Formula & System & Method & Remark & Result \\
\hline
hydroxylated α-quartz SiO2(0001) with 9.7 geminal silanols per nm², after adsorption of 4.2 HF per nm² & lateral cell area of 1.44 nm² & HSE06//r2SCAN+rVV10 & a rebuilt layer, which a real surface needn't reach & energy of the slab's highest occupied electronic state, with the vacuum level at zero -8.70 eV; conduction band minimum of the slab relative to vacuum -1.23 eV \\
H-Si(111) surface with each top Si atom singly terminated & etch step (*Si)SiH2Cl + HF(g) + H2O(g) → *SiH + H2O(g) + SiH2ClF(g) (HF breaking the last Si-Si back bond, with H2O as the proton's relay), periodic slab with a lateral area of 1.15 nm² & r2SCAN+rVV10 & its k-points omit Γ, so the gap may be too wide & slab valence band maximum (VBM) including surface states, relative to vacuum, before reaction -5.23 eV; vacuum-aligned LUMO level of the starting slab -3.80 eV; position of the slab's highest occupied electronic level after the step and loss of any gaseous product (vacuum level set to zero) -5.05 eV; vacuum-referenced energy of the slab's lowest unoccupied state after reaction and desorption of any volatile product -3.62 eV \\